DFT results

## trigonal PuCm2O6 in P-3m1
r2SCAN+U results
percentage of solar radiation absorbed by an opaque slab: 77 %
visible light transmission (VLT) through a 10 nm film: 66 %
bandwidth of hyperbolic dispersion: 0.02 eV
mean imaginary part of the interband dielectric function from 800 to 2500 nm: 3.1

## hexagonal AsAuCa in P6_3/mmc
r2SCAN results
percentage of solar radiation absorbed by an opaque slab: 57 %
visible light transmission (VLT) through a 10 nm film: 22 %
bandwidth of hyperbolic dispersion: 0.00 eV
mean imaginary part of the interband dielectric function from 800 to 2500 nm: 9.0

## La4Bi2SbP in P2/m
r2SCAN+rVV10 results
percentage of solar radiation absorbed by an opaque slab: 62 %
visible light transmission (VLT) through a 10 nm film: 42 %
bandwidth of hyperbolic dispersion: 0.00 eV
mean imaginary part of the interband dielectric function from 800 to 2500 nm: 12

## monoclinic ordered GeSe0.8S0.2 in C2/m
r2SCAN results
percentage of solar radiation absorbed by an opaque slab: 34 %
visible light transmission (VLT) through a 10 nm film: 5 %
bandwidth of hyperbolic dispersion: 0.00 eV
mean imaginary part of the interband dielectric function from 800 to 2500 nm: 28

## hexagonal HgKSb in P6_3/mmc
r2SCAN+rVV10 results
percentage of solar radiation absorbed by an opaque slab: 63 %
visible light transmission (VLT) through a 10 nm film: 31 %
bandwidth of hyperbolic dispersion: 0.00 eV
mean imaginary part of the interband dielectric function from 800 to 2500 nm: 8.3

## cubic IrRuScSi in F-43m
r2SCAN results
percentage of solar radiation absorbed by an opaque slab: 50 %
visible light transmission (VLT) through a 10 nm film: 18 %
mean imaginary part of the interband dielectric function from 800 to 2500 nm: 15

## orthorhombic Se4SnZr in Pmn2_1
r2SCAN+rVV10 results
percentage of solar radiation absorbed by an opaque slab: 67 %
visible light transmission (VLT) through a 10 nm film: 50 %
bandwidth of hyperbolic dispersion: 0.00 eV
mean imaginary part of the interband dielectric function from 800 to 2500 nm: 3.8

## hexagonal EuGaSn in P6_3/mmc
r2SCAN results
percentage of solar radiation absorbed by an opaque slab: 48 %
visible light transmission (VLT) through a 10 nm film: 18 %
bandwidth of hyperbolic dispersion: 0.00 eV
mean imaginary part of the interband dielectric function from 800 to 2500 nm: 18

## YNiSb in P63mc
r2SCAN results
percentage of solar radiation absorbed by an opaque slab: 53 %
visible light transmission (VLT) through a 10 nm film: 21 %
bandwidth of hyperbolic dispersion: 0.00 eV
mean imaginary part of the interband dielectric function from 800 to 2500 nm: 11

## orthorhombic Ge2NiRu in Pmc2_1
r2SCAN results
percentage of solar radiation absorbed by an opaque slab: 48 %
visible light transmission (VLT) through a 10 nm film: 23 %
bandwidth of hyperbolic dispersion: 0.00 eV
mean imaginary part of the interband dielectric function from 800 to 2500 nm: 30

## monoclinic BrCl4NSc4 in C2/m
r2SCAN results
percentage of solar radiation absorbed by an opaque slab: 62 %
visible light transmission (VLT) through a 10 nm film: 51 %
bandwidth of hyperbolic dispersion: 0.47 eV
mean imaginary part of the interband dielectric function from 800 to 2500 nm: 7.0

## hexagonal AgAs2AuBa2 in P-6m2
r2SCAN+rVV10 results
percentage of solar radiation absorbed by an opaque slab: 61 %
visible light transmission (VLT) through a 10 nm film: 26 %
bandwidth of hyperbolic dispersion: 0.00 eV
mean imaginary part of the interband dielectric function from 800 to 2500 nm: 5.9

## hexagonal BiCuSr in P6_3/mmc
r2SCAN+rVV10 results
percentage of solar radiation absorbed by an opaque slab: 54 %
visible light transmission (VLT) through a 10 nm film: 15 %
bandwidth of hyperbolic dispersion: 0.00 eV
mean imaginary part of the interband dielectric function from 800 to 2500 nm: 4.9

## orthorhombic AsSeY in Pnma
r2SCAN results
percentage of solar radiation absorbed by an opaque slab: 56 %
visible light transmission (VLT) through a 10 nm film: 34 %
bandwidth of hyperbolic dispersion: 0.00 eV
mean imaginary part of the interband dielectric function from 800 to 2500 nm: 16

## hexagonal As2AuCa2Cu in P-6m2
r2SCAN results
percentage of solar radiation absorbed by an opaque slab: 58 %
visible light transmission (VLT) through a 10 nm film: 21 %
bandwidth of hyperbolic dispersion: 0.00 eV
mean imaginary part of the interband dielectric function from 800 to 2500 nm: 5.9

## cubic Ba6OSSn2 in Fm-3m
r2SCAN+rVV10 results
percentage of solar radiation absorbed by an opaque slab: 61 %
visible light transmission (VLT) through a 10 nm film: 36 %
mean imaginary part of the interband dielectric function from 800 to 2500 nm: 12